We ran HSE on oxygen vacancy with incorporated hydrogen near the interface between amorphous SiO₂ and the amorphous InGaZnO₄ beneath it (depth in a-InGaZnO₄ = 2.2 Å, relative to interface 2) (remark: one site in one model; includes a wider rearrangement of the stack; an unsure charge correction; a lower structure may be missing; the passivant doesn't stay bonded at the defect; not checked against measurements) and found that its binding energy (positive if bound) relative to interstitial H 6.0 Å into the amorphous InGaZnO4 (Fermi level at the VBM of amorphous InGaZnO4) is 0.51 eV and its binding energy (positive if bound) relative to interstitial H 6.0 Å into the amorphous InGaZnO4 (Fermi level at the CBM of amorphous InGaZnO4) is 0.51 eV.